Computed values

Ag2CuSiS4 (I-4), neutral vacancy on the Cu sublattice (VCu), 32-atom simulation cell, with respect to the elemental phases by DFT-PBEsol => formation energy 1.35 eV